{"compound": "ScZr2Cu2", "space_group": "P4/mbm, No. 127", "method": "r2SCAN", "3d-projected local density of states at the Fermi level per eV per scandium atom": 1.05, "4d-projected local density of states at the Fermi level per eV per zirconium atom": 1.48, "3d-projected local density of states at the Fermi level per eV per copper atom": 0.19}
{"compound": "CrPd6Au", "space_group": "P4/mmm, No. 123", "method": "r2SCAN", "3d-projected local density of states at the Fermi level per eV per chromium atom": 1.30, "4d-projected local density of states at the Fermi level per eV per palladium atom": 1.28, "5d-projected local density of states at the Fermi level per eV per gold atom": 0.28}
{"compound": "MgCu4Zn3", "space_group": "P4/mmm, No. 123", "method": "r2SCAN", "3d-projected local density of states at the Fermi level per eV per copper atom": 0.065, "3d-projected local density of states at the Fermi level per eV per zinc atom": 0.006}
{"compound": "YHfRh", "space_group": "Imma, No. 74", "method": "r2SCAN", "4d-projected local density of states at the Fermi level per eV per yttrium atom": 0.83, "5d-projected local density of states at the Fermi level per eV per hafnium atom": 0.99, "4d-projected local density of states at the Fermi level per eV per rhodium atom": 0.25}
{"compound": "CrRuIr6", "space_group": "P4/mmm, No. 123", "method": "r2SCAN", "3d-projected local density of states at the Fermi level per eV per chromium atom": 0.73, "4d-projected local density of states at the Fermi level per eV per ruthenium atom": 1.10, "5d-projected local density of states at the Fermi level per eV per iridium atom": 0.59}
{"compound": "Ta3Sb2S6", "space_group": "P63/mcm, No. 193", "method": "r2SCAN", "5d-projected local density of states at the Fermi level per eV per tantalum atom": 0.76, "5s-projected local density of states at the Fermi level per eV per antimony atom": 0.027, "5p-projected local density of states at the Fermi level per eV per antimony atom": 0.21, "3p-projected local density of states at the Fermi level per eV per sulfur atom": 0.097}
{"compound": "W2NiP3", "space_group": "C2/m, No. 12", "method": "r2SCAN", "5d-projected local density of states at the Fermi level per eV per tungsten atom": 0.56, "3d-projected local density of states at the Fermi level per eV per nickel atom": 0.45, "3p-projected local density of states at the Fermi level per eV per phosphorus atom": 0.17}
{"compound": "SrMg3Rh", "space_group": "Pm-3m", "method": "r2SCAN", "4d-projected local density of states at the Fermi level per eV per strontium atom": 1.00, "4d-projected local density of states at the Fermi level per eV per rhodium atom": 0.25}
{"compound": "Sr3Mg2Sn9", "space_group": "Immm, No. 71", "method": "r2SCAN", "4d-projected local density of states at the Fermi level per eV per strontium atom": 0.29, "5s-projected local density of states at the Fermi level per eV per tin atom": 0.081, "5p-projected local density of states at the Fermi level per eV per tin atom": 0.39}
{"compound": "Sc3NbPt12", "space_group": "P4/mmm, No. 123", "method": "r2SCAN", "3d-projected local density of states at the Fermi level per eV per scandium atom": 0.10, "4d-projected local density of states at the Fermi level per eV per niobium atom": 0.22, "5d-projected local density of states at the Fermi level per eV per platinum atom": 0.51}
{"compound": "CaPd4ZnSn2", "space_group": "R-3m", "method": "r2SCAN", "3d-projected local density of states at the Fermi level per eV per calcium atom": 0.30, "4d-projected local density of states at the Fermi level per eV per palladium atom": 0.24, "3d-projected local density of states at the Fermi level per eV per zinc atom": 0.008, "5s-projected local density of states at the Fermi level per eV per tin atom": 0.071, "5p-projected local density of states at the Fermi level per eV per tin atom": 0.53}
{"compound": "Zr4BiSbAs2", "space_group": "P-6m2, No. 187", "method": "r2SCAN", "4p-projected local density of states at the Fermi level per eV per arsenic atom": 0.022}
{"compound": "Hf2ZrFe2Pd2As4", "space_group": "Pm, No. 6", "method": "r2SCAN", "5d-projected local density of states at the Fermi level per eV per hafnium atom": 0.23, "4d-projected local density of states at the Fermi level per eV per zirconium atom": 0.31, "3d-projected local density of states at the Fermi level per eV per iron atom": 0.27, "4d-projected local density of states at the Fermi level per eV per palladium atom": 0.083, "4s-projected local density of states at the Fermi level per eV per arsenic atom": 0.004, "4p-projected local density of states at the Fermi level per eV per arsenic atom": 0.066}
{"compound": "FeIr5", "space_group": "P2/m, No. 10", "method": "r2SCAN", "3d-projected local density of states at the Fermi level per eV per iron atom": 0.54, "5d-projected local density of states at the Fermi level per eV per iridium atom": 0.75}
{"compound": "Eu4Re6O19", "space_group": "I23, No. 197", "method": "r2SCAN", "5d-projected local density of states at the Fermi level per eV per europium atom": 0.050, "4f-projected local density of states at the Fermi level per eV per europium atom": 3.97, "5d-projected local density of states at the Fermi level per eV per rhenium atom": 0.64, "2p-projected local density of states at the Fermi level per eV per oxygen atom": 0.13}
{"compound": "Cr2RuIr5", "space_group": "Amm2, No. 38", "method": "r2SCAN", "3d-projected local density of states at the Fermi level per eV per chromium atom": 1.00, "4d-projected local density of states at the Fermi level per eV per ruthenium atom": 0.71, "5d-projected local density of states at the Fermi level per eV per iridium atom": 0.52}